Formula, Space group, Method, Result
CsLaTiS4, "P2_1/m, no. 11", r2SCAN+rVV10, mean Bader basin volume (Cs) 39.1 Å³; mean Bader basin volume (La) 21.4 Å³; mean Bader basin volume (Ti) 9.8 Å³; mean Bader basin volume (S) 33.7 Å³
Na2FeN2, Ibam, r2SCAN, mean Bader basin volume (Na) 8.8 Å³; mean Bader basin volume (Fe) 10.0 Å³; mean Bader basin volume (N) 18.5 Å³